{"formula": "CdMg3Te4", "sg": "P-43m", "case": "Mg-site Ru, alloy with an ordered atomic arrangement", "xc": "DFT-HSE06", "distance from the Ru atom to its nearest neighbour, Te (charge +2) [Å]": 2.53, "displacement of the Ru atom from the lattice site (charge +2) [Å]": 0.02, "distance from the Ru atom to its nearest neighbour, Te (charge +1) [Å]": 2.57, "displacement of the Ru atom from the lattice site (charge +1) [Å]": 0.13, "distance from the Ru atom to its nearest neighbour, Te (charge -1) [Å]": 2.72, "displacement of the Ru atom from the lattice site (charge -1) [Å]": 0.00}